Computed values

Crystal; System; Functional; Remark; Result
aqueous oxidation of the Si-Si bond of Si(SiH3)(NH2)(OH)-SiH3 (a cluster model of silicon with nitrogen) by H2O2; stepwise oxidative pathway, 1 M etchant, 3 added explicit waters; ωB97M-V/C-PCM//B3LYP-D4; "this method missed its lab check; the change with temperature is unreliable"; log10 of the Eyring rate per bond in s⁻¹ (80 °C, 1 mol/L of etchant) 0.9
water attack on cluster-modeled GaAs (Ga(OH)2(H2O)-AsH2) with Ga-As bond rupture in aqueous solution; hydrolysis in pure water, 2 additional explicit water molecules; ωB97M-V/C-PCM//B3LYP-D4; "this method missed its lab check; the change with temperature is unreliable; the metal has fewer neighbors than in many solids, so may react far more easily than its film; the metal may hold too few waters; ωB97M-V's barriers on metals are below measured ones"; "log10 of the Eyring rate per bond in s⁻¹ (80 °C, in pure water) -0.8; log10 of the Eyring rate per bond in s⁻¹ (160 °C, in pure water) 0.1"
breaking of the Ge-Sn bond in a cluster model of GeSn, GeH3-SnH3, on reaction with F⁻ in the aqueous phase; adduct-free direct pathway, 1 M etchant, 3 added explicit waters; LC-ωPBE-D3(BJ)/SMD//B3LYP-D4; "this method missed its lab check; the change with temperature is unreliable"; log10 of the Eyring rate per bond in s⁻¹ (80 °C, 1 mol/L of etchant) -11.4
aqueous oxidation of the Si-H bond of Si(SiH3)3-H (a cluster model of silicon) by H2O2 with HF; concerted oxidation pathway, 3 extra explicit waters, 1 mol L⁻¹ pre-associated etchant; LC-ωPBE-D3(BJ)/SMD//B3LYP-D4; "this method missed its lab check; the change with temperature is unreliable; B3LYP-D4 and ωB97M-V disagree, so the saddle may be misplaced"; log10 of the Eyring rate per bond in s⁻¹ (80 °C, 1 mol/L of preassociated etchant) -15.5